{"formula": "HfTiSe3Te", "sg": "P21/m", "case": "Ta substituting for Ti, 1 in 4", "xc": "TASK", "density of states within about 0.4 eV of the Fermi energy [states/eV per atom]": 0.354}
{"formula": "TiTa2W5", "sg": "I4/mmm", "xc": "DFT (r2SCAN)", "density of states within about 0.4 eV of the Fermi energy [states/eV per atom]": 0.829}
{"formula": "WPt6Ni", "sg": "P4/mmm", "case": "neutral H interstitial, 32-atom cell", "xc": "r2SCAN+rVV10", "density of states within about 0.4 eV of the Fermi energy [states/eV per atom]": 0.738, "spin polarisation in the vicinity of the Fermi level [%]": -27.79, "total magnetic moment per cell [μB]": 5.293, "maximum local spin moment [μB]": 0.981}
{"formula": "CaMgSc2Zn4", "sg": "R-3m, No. 166", "xc": "DFT (LDA)", "density of states within about 0.4 eV of the Fermi energy [states/eV per atom]": 0.561}
{"formula": "Zr2V3Ir", "sg": "P63/mmc, No. 194", "xc": "vdW-DF-cx", "density of states within about 0.4 eV of the Fermi energy [states/eV per atom]": 1.057}
{"formula": "Ti5Ir3", "sg": "P63/mcm", "case": "neutral N interstitial, 32-atom cell", "xc": "DFT (LDA)", "density of states within about 0.4 eV of the Fermi energy [states/eV per atom]": 1.053}
{"formula": "Ca9Bi3N2", "sg": "P-3m1, No. 164", "case": "neutral C_i, 28-atom host supercell", "xc": "SCAN+rVV10", "density of states within about 0.4 eV of the Fermi energy [states/eV per atom]": 0.119}
{"formula": "HfTa2NbC4", "sg": "R3m, No. 160", "xc": "r2SCAN+rVV10", "density of states within about 0.4 eV of the Fermi energy [states/eV per atom]": 0.288}